Simulation summary

Compound & Symmetry & Functional & Result \\
\hline
Fr2BiCuBr6 & Fm-3m & r2SCAN+rVV10 & nearest neighbours (Cu–Br) 2.63 Å; nearest neighbours (Bi–Br) 2.87 Å; nearest neighbours (Fr–Br) 3.89 Å \\
SrYGa$_{4}$ & I$\bar{4}$m2, #119 & DFT (r2SCAN) & permittivity at 633 nm (ε1) 3.3; permittivity at 633 nm (ε2) 15 \\
Cs$_{3}$TbAc$_{2}$Se$_{6}$ & C2/m, #12 & r2SCAN+rVV10 shifted to the HSE06 gap & refractive index at 589 nm (perpendicular to the ab plane) 2.26; refractive index at 589 nm (along b) 2.35; refractive index at 589 nm (along a) 2.35 \\
Ca$_{4}$RhAu$_{2}$ & R$\bar{3}$m, #166 & DFT (r2SCAN) & states at Fermi level with spin-orbit coupling 0.41 per eV per atom \\
maricite sodium manganese phosphate & - & r2SCAN+U & nearest neighbours (P–O) 1.53 Å; nearest neighbours (Mn–O) 2.07 Å; nearest neighbours (Na–O) 2.32 Å \\
V3OF11 & P21 & r2SCAN+U+rVV10 & hole mass (along a) 4.2 m_e \\
La6GeSe3S2 & C2/m & r2SCAN+rVV10 & resistivity times mean free path along worst axis 29.6 ×10⁻¹⁶ Ω m² \\
K2Y2TiS6 & C2/m & r2SCAN+rVV10 & mean electron mass 2.20 m_e \\